Relaxed structures from a DFT study of these cases:
- the sublimation In2(C7H17N2O)2(Me)4(s) → In2(C7H17N2O)2(Me)4(g) (C7H17N2O has SMILES CN(C)CC([O-])CN(C)C); molecular crystal, an ordered model of a disordered crystal
- the sublimation 1/2 In2(C7H17N2O)2(Me)4(s) → InC9H23N2O(g) (C7H17N2O has SMILES CN(C)CC([O-])CN(C)C); molecular crystal, an ordered model of a disordered crystal
- gaseous In2(C7H17N2O)2(Me)4 in the saturated vapor over solid In2(C7H17N2O)2(Me)4 (C7H17N2O has SMILES CN(C)CC([O-])CN(C)C); molecular crystal, an ordered model of a disordered crystal
- gaseous InC9H23N2O in the saturated vapor over solid In2(C7H17N2O)2(Me)4 (C7H17N2O has SMILES CN(C)CC([O-])CN(C)C); molecular crystal, an ordered model of a disordered crystal
- gaseous In2(C7H17N2O)2(Me)4 (C7H17N2O has SMILES CN(C)CC([O-])CN(C)C); an ordered model of a disordered crystal
- gaseous InC9H23N2O, the monomer of In2(C7H17N2O)2(Me)4 (C7H17N2O has SMILES CN(C)CC([O-])CN(C)C); an ordered model of a disordered crystal

They can include metastable forms, forms that only their symmetry keeps from distorting, and reference structures, such as a clean host or a free molecule. Many lattices were held, and may come from another functional.

A free molecule (9 C, 23 H, 1 In, 2 N and 1 O atoms), relaxed in rev-vdW-DF2:
36
pbc="F F F"
H -0.405 -0.44 2.576
H -0.023 -1.906 3.534
H 1.103 -0.507 3.552
H 2.79 -2.828 1.311
H 1.827 -3.401 2.714
H 2.88 -1.961 2.867
H -1.181 1.03 -3.383
H -1.57 -0.459 -2.48
H -0.124 -0.414 -3.543
H 0.658 2.417 -2.704
H 1.809 1.051 -2.852
H 1.668 1.947 -1.304
H -0.457 2.954 2.164
H 0.366 3.61 0.727
H 0.881 2.036 1.423
H -3.704 1.17 -1.425
H -3.01 2.733 -1.963
H -3.909 2.64 -0.428
H 0.84 -2.939 0.178
H -0.544 -2.849 1.299
H 1.31 -0.039 -0.177
H 1.199 -1.132 -1.595
H -0.997 -1.911 -0.904
O -1.374 -0.428 0.493
N 1.134 -1.605 1.759
N 0.049 0.658 -1.706
In -1.385 1.599 -0.043
C 0.413 -1.084 2.917
C 2.204 -2.496 2.181
C -0.751 0.173 -2.844
C 1.107 1.567 -2.169
C 0.02 2.686 1.211
C -3.221 2.098 -1.09
C 0.24 -2.243 0.792
C 0.619 -0.464 -0.924
C -0.463 -1.26 -0.166
